| compound | system | functional | remark | initial-state oxygen 1s core-electron binding energy minus its mean value in the film without defects [eV] | initial-state chemical shift of the O 1s XPS binding energy from the same atom's defect-free value [eV] |
|---|---|---|---|---|---|
| low-density amorphous structure of InGaZnO₄ at 4.75 grams per cubic centimetre | O atom (of a hydroxyl; neighbours Zn at 1.90 Å (which has 4 O), In at 2.12 Å (5 O); H at 0.992 Å; 0.99 Å from the defect) at interstitial H (charge -1; as a hydroxyl; nearest metals Zn at 2.5 Å, In at 2.7 Å, In at 2.7 Å, Ga at 2.9 Å and Ga at 3.6 Å) | DFT-r2SCAN | not checked against measurements; a learned potential made the glass; it may ionize in a larger cell; metals trap two of the electrons, and in HSE06 such forms are almost never as stable as charge +1; without the cell's charged background, about 0.2 eV higher per unit of positive charge; with the core hole its sign may differ | -0.01 | 0.45 |